Simulation summary

monoclinic hafnium oxide, substitutional W impurity at the Hf site complexed with a substitutional Sn impurity at the Hf site (W_{Hf}–Sn_{Hf}), charge 0, spin 1, about C1 symmetry, nucleus: O with 1 W at 2.02 Å and 2 Hf at 2.06 to 2.15 Å, 2.02 Å from the atom with the most spin by hybrid DFT (HSE06) => ¹⁷O Fermi contact term -0.92 MHz, A_dip(¹⁷O) (A∥ = A_iso + 2A_dip) -2.26 MHz, ¹⁷O quadrupole coupling constant -2.37 MHz, EFG asymmetry (Vxx − Vyy)/Vzz 0.74, spin-up minus spin-down electron count in the atom's Voronoi cell 0.056 electrons, p-projected spin magnetization within the atom's PAW sphere 0.014 electrons